First-principles data

Task: estimate the r2SCAN-L result for neutral phosphorus on the palladium site (P<sub>Pd</sub>) (10-fold site) in Y<sub>2</sub>Pd<sub>6</sub>P<sub>3</sub> (space group P31m) (33-atom simulation cell).
Answer: density of states within about 0.4 eV of the Fermi energy 0.421 states/eV per atom

Q: What does TASK give for Zr<sub>6</sub>FeAl<sub>2</sub> (space group P-62m)?
A: The density of states within about 0.4 eV of the Fermi energy is 0.877 states/eV per atom.